{"compound": "YScAlN3", "space_group": "P3m1", "system": "neutral Li interstitial, 24-atom cell", "method": "r2SCAN+rVV10", "theoretical widest gap near the Fermi level [eV]": 0.728, "theoretical gap between filled and empty levels [eV]": 0.000}
{"compound": "LaIrP", "space_group": "I41md", "system": "(110) surface, 7.3 Å film", "method": "r2SCAN+D3(BJ)-ATM", "remark": "doubtful: it includes the strain energy of another functional's geometry", "surface energy [J/m²]": 1.3}